DFT results

crystal, system, method, remark, result
glassy GeSe, "reaction Ge-Ge + H2O → Ge-OH + H-Ge of one molecule with one Ge-Ge bond, at one 2.59 Å bond picked for a low transition state and for a low product, with the attacked Ge bonded to 2 Se and 1 Ge, and the leaving Ge to 3 Se and 1 Ge at angles of 107°, 116° and 122° to the bond", r²SCAN+rVV10, not checked against measurements; a learned potential made the glass, energy of the pre-reaction complex relative to the gas-phase molecule and the bare glass -0.07 eV
bare TiN(100) surface, "one impact of a neutral 15 eV Ar atom, incident along the normal, on a line that passes 1.08 Å from N at the top and 1.12 Å from Ti 0.2 Å below the top, slab at 0 K, depths below the host's highest atom, negative above it", r²SCAN molecular dynamics, "one trajectory, not a mean", projectile depth at 61.5 fs -1.17 Å; projectile depth at 81.2 fs -1.74 Å; projectile depth at 98 fs -2.40 Å; projectile depth at 112 fs -2.98 Å; projectile depth at 126.1 fs -3.57 Å; projectile depth at 140.1 fs -4.16 Å
α-cristobalite SiO2(101) with 4.9 single silanols per nm², "reaction O-TaCl4* + H2 → O-TaHCl3* + HCl (co-reactant's ligand exchange; following O-H* + TaCl5 → O-TaCl4* + HCl; the grafted Ta is bonded to one O and one OH of the surface), 1.63 nm² cell", rev-vdW-DF2//r²SCAN+rVV10, r2SCAN+rVV10 missed its lab check on barriers, "activation energy E_a measured from the adsorbed state 1.36 eV; TS energy relative to isolated reactants 1.27 eV; back-reaction barrier from the surface-bound products 0.10 eV; overall barrier for reaction and desorption, taken as the largest uphill energy difference from any earlier to any later state 1.51 eV"
gas-phase dissociative electron attachment e⁻ + ZrH(iPr)3 → ZrH(iPr)2⁻ (rearranged) + iPr, -, B2GP-PLYP-D3(BJ)//ωB97X-D3(BJ), not checked against measurements; a ground state's spin is unsure, 0 K thermochemical threshold energy 2.43 eV